DFT results

formula & space group & case & functional & remark & result & experiment \\
\hline
Ba6HfSn3O14 & Amm2 & - & PBEsol & doubtful & hole effective mass (harmonic mean over directions) 1.446 m₀ & - \\
Mo3WS12 & Cm, No. 8 & - & r²SCAN & - & hole effective mass (harmonic mean over directions) 0.798 m₀ & - \\
Ga3Al3Sb2PAs3 & Cm & +3% uniaxial strain along [100] & optB88-vdW & - & hole effective mass (harmonic mean over directions) 0.149 m₀ & - \\
Tl2NbSCl5 & I4mm, No. 107 & - & PBEsol & - & hole effective mass (harmonic mean over directions) 0.641 m₀ & - \\
Pb2Mg6Se4Te3S & Fmm2, No. 42 & biaxially strained by -3% in the (001) plane, cell otherwise fixed & PBEsol & doubtful & hole effective mass (harmonic mean over directions) 1.639 m₀ & - \\
PbZnTe2 & I-42d, No. 122 & - & r²SCAN+rVV10 & - & hole effective mass (harmonic mean over directions) 0.566 m₀ & - \\
C6H6S6 & P21/c, No. 14 & under uniaxial strain of +1.6% in the [010] direction & LDA & - & hole effective mass (harmonic mean over directions) 3.963 m₀ & - \\
Y3SbO6 & R-3, No. 148 & - & AM05 & doubtful & hole effective mass (harmonic mean over directions) 2.024 m₀ & - \\
KNaZnCdSbP & P3m1, No. 156 & - & r²SCAN & - & hole effective mass (harmonic mean over directions) 0.149 m₀; median of the optical transition energies 3.412 eV & - \\
CuAlSeS & P-4, No. 81 & - & r²SCAN & - & hole effective mass (harmonic mean over directions) 0.732 m₀ & - \\
Al2In4SbPAs4 & Cm, No. 8 & - & r²SCAN & - & hole effective mass (harmonic mean over directions) 0.149 m₀ & - \\
Ga4Sb3PS4 & Cm, No. 8 & - & PBEsol & - & hole effective mass (harmonic mean over directions) 0.494 m₀ & - \\
CuPN2 & I-42d, No. 122 & (100) in-plane biaxial strain of +1.6% & HSE06 & doubtful & hole effective mass (harmonic mean over directions) 1.552 m₀ & - \\
C10H22MgN4O16P4 & P-1, No. 2 & pressurized to 4 GPa & rVV10 & - & hole effective mass (harmonic mean over directions) 3.122 m₀ & - \\
Sn5STe4 & R3m, No. 160 & - & r²SCAN & doubtful & hole effective mass (harmonic mean over directions) 0.099 m₀ & - \\
BaSF & C2/m, No. 12 & - & TASK & doubtful & hole effective mass (harmonic mean over directions) 2.975 m₀ & - \\
SrMoS4 & I41/amd, No. 141 & biaxially strained by +4.5% in the (001) plane, cell otherwise fixed & GLLB-SC & - & hole effective mass (harmonic mean over directions) 2.498 m₀ & - \\
C6H12Se2 & P-1 & at 1 GPa & r²SCAN+D3(BJ) & doubtful & hole effective mass (harmonic mean over directions) 3.553 m₀ & - \\
FeC4N6 & P42/mnm & - & SCAN+rVV10 & - & hole effective mass (harmonic mean over directions) 1.354 m₀ & - \\
Rb2MoOCl5 & I4mm, No. 107 & - & PBEsol & - & hole effective mass (harmonic mean over directions) 2.144 m₀; maximum site-projected spin moment 0.807 μB & - \\
ScInN2 & P3m1 & -3.6% uniaxial strain along [0001], other dimensions held & WC & - & hole effective mass (harmonic mean over directions) 0.544 m₀ & - \\
SiCl3 & R-3, No. 148 & [1-100], [11-20] shear strain component = +0.75% & r²SCAN+D3(BJ) & doubtful & hole effective mass (harmonic mean over directions) 2.318 m₀ & - \\
C4H9NO4Te & Pc, No. 7 & - & r²SCAN+D3(BJ) & - & hole effective mass (harmonic mean over directions) 3.998 m₀ & - \\
SiC & P3m1 & +2.25% shear strain between [11-20] and [0001] & LDA & - & hole effective mass (harmonic mean over directions) 0.621 m₀; median of the optical transition energies 7.307 eV; energy difference ΔE with respect to the unstrained lattice 2.613 meV/atom; σ_shear 3.660 GPa & unstrained SiC (4H, P63mc): hole mass = 1 m_e (density-of-states) \\
C5H5ClIAs & P21/m, No. 11 & pressurized to 1 GPa & rVV10 & doubtful & hole effective mass (harmonic mean over directions) 2.068 m₀ & - \\
PbSrPBr & R3m, No. 160 & uniaxially strained by +1.5% along [1-100], zero transverse strain & mBEEF & - & hole effective mass (harmonic mean over directions) 0.979 m₀ & - \\
CuZnHgBTe4 & I-4 & - & r²SCAN & - & hole effective mass (harmonic mean over directions) 0.169 m₀ & - \\
Pb2CdSnTe4 & R3m, No. 160 & - & TPSS & - & hole effective mass (harmonic mean over directions) 0.344 m₀ & - \\
BaCaScNbO6 & R3 & - & r²SCAN & - & hole effective mass (harmonic mean over directions) 3.249 m₀ & - \\
NaCdI3 & R-3, No. 148 & (0001) in-plane biaxial strain of -2% & PBEsol+D3(BJ) & - & hole effective mass (harmonic mean over directions) 0.921 m₀ & - \\
W2S3Te & - & sheet & r²SCAN & - & hole effective mass (harmonic mean over directions) 2.540 m₀ & - \\
CsLuCl2Br2 & R3m & - & PBEsol & - & hole effective mass (harmonic mean over directions) 2.108 m₀ & - \\